Rb5CoTeO2 [P4/mmm]
functional: TM
highest spin magnetic moment among all atomic sites: 1.751 μ_B

monoclinic Rb2P2MnS6(010) slab [P21/c, monoclinic], thickness t = 12.2 Å
functional: GAM
highest spin magnetic moment among all atomic sites: 4.478 μ_B

Mg5VO6 [C2/m], (010) surface, 4.5 Å film
functional: mBEEF
highest spin magnetic moment among all atomic sites: 1.871 μ_B

tetragonal VTl2F4 [I4/mmm, tetragonal]
functional: HSE06 hybrid DFT
highest spin magnetic moment among all atomic sites: 2.669 μ_B

rhombohedral Cm3CdO4 [R-3m, rhombohedral]
functional: HSE06 hybrid DFT
highest spin magnetic moment among all atomic sites: 6.539 μ_B

rhombohedral Pb2TaRuO6(11-20) slab [R-3, rhombohedral], thickness t = 5.6 Å
functional: r2SCAN meta-GGA
highest spin magnetic moment among all atomic sites: 0.554 μ_B

tetragonal Rb2SrCaAs2 [P-4m2, tetragonal], Si at the As position (Si_{As}), site fraction 1/8
functional: DD-PBE0
remark: doubtful: differences from other cells or methods may come from unequal k-meshes, smearings or other settings
highest spin magnetic moment among all atomic sites: 0.476 μ_B

triclinic CuCoCl3I [P1, triclinic]
functional: HSE12
highest spin magnetic moment among all atomic sites: 2.625 μ_B

LiCrSe2, (11-20) film, about 7 Å thick ({110} on the underlying cubic axes), with Na for the outermost Li
functional: r2SCAN meta-GGA
highest spin magnetic moment among all atomic sites: 3.124 μ_B

BaMnFeP2 [I-4m2]
functional: HSE06 hybrid DFT
remark: doubtful
highest spin magnetic moment among all atomic sites: 3.466 μ_B

rhombohedral V3PO7 [R3m, rhombohedral]
functional: r²SCAN+D3(BJ)-ATM
highest spin magnetic moment among all atomic sites: 1.634 μ_B

Ga9Al17PbP18As9 [Imm2]
functional: DFT (PBEsol)
remark: doubtful
highest spin magnetic moment among all atomic sites: 0.016 μ_B

cubic Ni2GeO4 [Fd-3m, cubic]
functional: TASK
highest spin magnetic moment among all atomic sites: 1.719 μ_B
experiment: ordered moment 2.2 μB (cubic, for Ni, 4.2 K)

tetragonal RbCl2F [P4/mmm, tetragonal], neutral Cl vacancy (V_{Cl}), 32 atoms per supercell
functional: r2SCAN meta-GGA
remark: doubtful: two programs disagree under PBEsol
highest spin magnetic moment among all atomic sites: 0.541 μ_B

rhombohedral MnB2TiO6 [R-3, rhombohedral]
functional: r2SCAN meta-GGA
highest spin magnetic moment among all atomic sites: 4.406 μ_B

orthorhombic Ag2MnSbSe4 [Pmn21, orthorhombic]
functional: HISS
remark: doubtful: the cells may be in different spin or electronic states, so their differences needn't come from the stated change
highest spin magnetic moment among all atomic sites: 4.333 μ_B